* amorphous InZnO_x (In/Zn = 1/5), Zn atom (neighbours O at 1.86, 1.87 and 1.92 Å; nearest metal Zn at 2.75 Å; 2.21 Å from the defect) at an O vacancy (charge +2; the missing O was bonded to 4 Zn; nearest metals Zn at 2.2 Å, Zn at 2.2 Å, Zn at 2.3 Å, Zn at 2.6 Å and In at 2.9 Å): DFT (r2SCAN) (remark: such values missed their lab check; a learned potential made the glass) nuclear quadrupole coupling constant C_Q of ⁶⁷Zn 52.5 MHz, EFG asymmetry parameter η 0.38
* amorphous InZnO_x (In/Zn = 2/1), Zn atom (bonded to 5 O; to 4 O without the defect; 2.28 Å from the defect) at interstitial H (charge +1; as a hydroxyl; nearest metals Zn at 2.3 Å, Zn at 2.4 Å, In at 2.7 Å, Zn at 2.9 Å and In at 2.9 Å): LAK on r2SCAN geometries (remark: such values missed their lab check; a learned potential made the glass) nuclear quadrupole coupling constant C_Q of ⁶⁷Zn -12.1 MHz
* amorphous InGaZnO4 (cooled at 270 K/ps), Zn atom (bonded to 4 O; 3.88 Å from the defect) at an O vacancy with one H 3.0 Å away (charge -1; as H on metal; the missing O was bonded to 1 In, 1 Ga and 1 Zn; the metals nearest to the vacant site are Zn at 1.6 Å, In at 2.0 Å, Ga at 2.5 Å, Zn at 3.1 Å and Zn at 3.5 Å): DFT (r2SCAN) (remark: such values missed their lab check; a learned potential made the glass; it may ionize in a larger cell; metals trap two of the electrons, and in HSE06 such forms are almost never as stable as charge +1; includes a lasting rearrangement of the glass; the sign means little, as η is near 1) nuclear quadrupole coupling constant C_Q of ⁶⁷Zn 29.5 MHz, EFG asymmetry parameter η 0.94
* amorphous GaZnO_x (Ga/Zn = 1/2), Zn atom (bonded to 5 O; 3.61 Å from the defect) at an O vacancy holding one H (charge +1; as H on metal; the missing O was bonded to 1 Ga and 2 Zn; nearest metals Ga at 1.7 Å, Zn at 1.9 Å, Zn at 3.3 Å, Zn at 3.3 Å and Ga at 3.3 Å): HSE06 on r2SCAN geometries (remark: such values missed their lab check; a learned potential made the glass) nuclear quadrupole coupling constant C_Q of ⁶⁷Zn 10.8 MHz
* amorphous InZnO_x (In/Zn = 1/2), Zn atom (bonded to 4 O; 2.77 Å from the defect) at an O vacancy holding one H (charge -1; as H on metal; the missing O was bonded to 4 Zn; nearest metals Zn at 1.6 Å, Zn at 1.6 Å, Zn at 1.8 Å, Zn at 2.1 Å and Zn at 3.3 Å): HSE06 on r2SCAN geometries (remark: such values missed their lab check; a learned potential made the glass; it may ionize in a larger cell; metals trap two of the electrons, and in HSE06 such forms are almost never as stable as charge +1) nuclear quadrupole coupling constant C_Q of ⁶⁷Zn 16.1 MHz
* amorphous GaZnO_x (Ga/Zn = 1/5), Zn atom (bonded to 4 O at 1.94 to 2.05 Å) (the lower in coupling of 2 such), non-defective cell, melt-quench realization 6: HSE06 on r2SCAN geometries (remark: such values missed their lab check; a learned potential made the glass) nuclear quadrupole coupling constant C_Q of ⁶⁷Zn -20.2 MHz
* amorphous In-Ga-Zn-O (In:Ga:Zn = 2:1:3), Zn atom (bonded to 4 O; 3.61 Å from the defect) at interstitial H (charge -1; as a hydroxyl; nearest metals Zn at 2.6 Å, Zn at 2.6 Å, In at 2.6 Å, In at 2.8 Å and In at 2.8 Å): HSE06 on r2SCAN geometries (remark: such values missed their lab check; a learned potential made the glass; it may ionize in a larger cell; metals trap two of the electrons, and in HSE06 such forms are almost never as stable as charge +1; includes a lasting rearrangement of the glass) nuclear quadrupole coupling constant C_Q of ⁶⁷Zn 24.9 MHz
* amorphous InZnO_x (In/Zn = 1/1), Zn atom (bonded to 4 O; 3.94 Å from the defect) at an O vacancy (charge +2; the missing O was bonded to 1 In and 3 Zn; nearest metals In at 1.9 Å, Zn at 2.2 Å, Zn at 2.6 Å, Zn at 3.0 Å and Zn at 3.3 Å): HSE06 on r2SCAN geometries (remark: such values missed their lab check; a learned potential made the glass; includes a lasting rearrangement of the glass; the sign means little, as η is near 1) nuclear quadrupole coupling constant C_Q of ⁶⁷Zn -18.0 MHz
* amorphous In-Ga-Zn-O (In:Ga:Zn = 1:3:6), Zn atom (bonded to 4 O; 2.06 Å from the defect) at an O vacancy holding two H (charge +2; as one H on metal and a hydroxyl; the missing O was bonded to 1 Ga and 3 Zn; nearest metals Ga at 1.6 Å, Zn at 2.1 Å, Zn at 2.1 Å, Zn at 2.6 Å and In at 3.4 Å): HSE06 on r2SCAN geometries (remark: such values missed their lab check; a learned potential made the glass) nuclear quadrupole coupling constant C_Q of ⁶⁷Zn -20.5 MHz
* amorphous InZnO_x (In/Zn = 1/3), Zn atom (bonded to 4 O; to 5 O without the defect; 2.26 Å from the defect) at an O vacancy with one H 2.1 Å away (charge -1; as H on metal; the missing O was bonded to 2 In and 2 Zn; the metals nearest to the vacant site are Zn at 1.7 Å, In at 2.0 Å, Zn at 2.3 Å, In at 2.6 Å and Zn at 2.6 Å): HSE06 on r2SCAN geometries (remark: such values missed their lab check; a learned potential made the glass; it may ionize in a larger cell; metals trap two of the electrons, and in HSE06 such forms are almost never as stable as charge +1) nuclear quadrupole coupling constant C_Q of ⁶⁷Zn -13.5 MHz
* amorphous GaZnO_x (Ga/Zn = 1/1), Zn atom (bonded to 4 O; 3.94 Å from the defect) at interstitial H (charge -1; as H on metal; nearest metals Zn at 1.6 Å, Zn at 2.0 Å, Zn at 3.2 Å, Ga at 3.2 Å and Zn at 3.5 Å): HSE06 on r2SCAN geometries (remark: such values missed their lab check; a learned potential made the glass; usually not the lowest form at this charge) nuclear quadrupole coupling constant C_Q of ⁶⁷Zn 19.5 MHz
* amorphous GaZnO_x (Ga/Zn = 5/1), Zn atom (bonded to 5 O at 1.97 to 2.23 Å), non-defective cell, melt-quench realization 3: DFT (r2SCAN) (remark: such values missed their lab check; a learned potential made the glass) nuclear quadrupole coupling constant C_Q of ⁶⁷Zn -11.1 MHz, EFG asymmetry parameter η 0.88